## Ga3Co2Gd in No. 191
r2SCAN meta-GGA results
largest atomic moment: 7.13 μB
magnetisation: 0.11 T
size of the spin polarisation at Fermi level: 27 %
lead of parallel spins over the best other order: -8 meV per magnetic atom

## IrSeI in P63mc
HSE06 hybrid DFT results
theoretical band gap: 1.4 eV